Computed values

At the r2SCAN-D4//ωB97X-D3(BJ) level, the splitting of a free AlCl(PH3) molecule into neutral Al(PH3) and Cl fragments (remark: not checked against measurements) shows a bond cleavage energy at 0 K of 4.82 eV.

At the rev-vdW-DF2//r2SCAN+rVV10 level, the reaction Mg* + CO(g) → Mg(CO)* at a top Mg atom (originally bonded to 5 F) on MgF2(110) (1.58 nm² cell) (remark: not checked against measurements) shows an energy change on ligand uptake of -0.49 eV.

According to DD-r2SCAN, a vacancy of Si in β-Si3N4 (space group P63/m) (net spin 0 μB at charge -2 and 1 μB at charge -3) has a total mass-weighted distortion ΔQ (-2/-3) of 4.10 amu^½ Å and a largest atomic displacement between the -2 and -3 charge states of 0.90 Å.

According to RPBE//rev-vdW-DF2, the reaction Mo(CH2CHCH2)(CO)* → Mo(CH2CHCH2)* + CO* on Mo(111) (remark: the saddle has no imaginary mode on a rigid slab) has an activation energy (Ea) relative to the adsorbed reactant state of 0.03 eV.

According to PBEsol + Boltzmann transport with a constant mean free path, hexagonal SnGa5Ba5 (space group P-6m2, hexagonal) (r2SCAN-relaxed structure) (remark: not checked against measurements) has an orbital MR (B ⊥ I, Bλ = 100 T nm, three-axis average) of 1.9 %, an orbital MR (B ⊥ I, Bλ = 1000 T nm, three-axis average) of 45 %, an orbital magnetoresistance with field parallel to current (average of three axes, B times mean free path = 100 T nm) of 0.79 % and an orbital magnetoresistance with field parallel to current (average of three axes, B times mean free path = 1000 T nm) of 14 %.

At the r2SCAN+rVV10 level, hexafluoroacetylacetone (enol) adsorbed on Si0.5Ge0.5(100)-(2×1), with one H on each dimer atom (molecular adsorption, coverage 0.82 nm⁻²) (remark: one random arrangement of the alloy; at best metastable, as a reacted form is lower in r2SCAN+rVV10) shows a surface distortion energy of 0.00 eV, an adsorbate deformation energy of 0.01 eV, an adsorbate-surface interaction energy E_int at the adsorbed geometry of -0.40 eV and a nonlocal dispersion contribution to the adsorption energy of -0.32 eV.

At the HSE06 hybrid DFT level, a Ga dangling bond (back-bonds to two As and one O) near Al2O3 on In0.5Ga0.5As(001) with a cation-terminated surface (0.3 Å from interface 2 on the In0.5Ga0.5As side, bottom cation-terminated In0.5Ga0.5As(001) surface in contact with Al2O3) (remark: one site in one model; one charge is only metastable; this method failed its lab check on Si and SiC) shows a vertical charge transition level above the In0.5Ga0.5As VBM (charge 0 → +1) of 0.56 eV, a structural relaxation energy after vertical charging, q = 0 to q = +1 of 0.61 eV and a mass-weighted distortion ΔQ (+1/0) of 5.7 amu^½ Å.

At the B2GP-PLYP-D3(BJ)//ωB97X-D3(BJ) level, the gas-phase ion-pair formation e⁻ + FeBr2(CO)4 → FeBr(CO)4⁺ + Br⁻ + e⁻ (remark: not checked against measurements; a ground state's spin is unsure) shows a 0 K thermochemical limit for the reaction of 6.98 eV.

According to PBE0-D3(BJ)//ωB97X-D3(BJ), the gas-phase dissociation PMe2(OSiMe3) → PMe2 + OSiMe3 (remark: not checked against measurements) has a bond cleavage energy at 0 K of 4.10 eV.

According to LAK on r2SCAN geometries, an O atom (bonded to 2 In, 1 Ga and 1 Zn; 2.45 Å from the defect) at an O vacancy holding one H (charge -1; as H on metal; the missing O was bonded to 1 In and 2 Ga; nearest metals Ga at 1.7 Å, Ga at 1.8 Å, In at 2.5 Å, Ga at 3.4 Å and Zn at 3.4 Å) in InGaZnO4 (amorphous, quench rate = 270 K/ps) (remark: such values missed their lab check; a learned potential made the glass; metals trap two of the electrons, and in HSE06 such forms are almost never as stable as charge +1; includes a lasting rearrangement of the glass) has a nuclear quadrupole coupling constant C_Q of ¹⁷O of 2.34 MHz.

According to optB88-vdW//r2SCAN+rVV10, the reaction SiH2(NEt2)2 → SiH(NEt2)2* + H* (SiH2(NEt2)2 = bis(diethylamino)silane) at a full inhibitor layer of butanethiol (bound by BuSH → C4H9* + S* + ½ H2; 2.7 per nm²), less one molecule per cell, on clean W(110) (A = 1.48 nm² per cell) (remark: not checked against measurements; an unconfirmed saddle) has an ETS − E(separated reactants) of -2.81 eV and a TS energy on the inhibited surface relative to that on the uninhibited surface, each at its best site of 0.49 eV.

According to PBE0-D3(BJ)/SMD//B3LYP-D4, the aqueous reaction H3PO4 + [Si(OH)3(OAl(OH)3)]⁻ → Si(OH)3(OP(O)(OH)2) + [Al(OH)4]⁻ (1 M undissociated species in pure water, implicit solvent only) (remark: checked against only a few measurements) has a Gibbs free energy of reaction at 25 °C of 32.4 kJ/mol.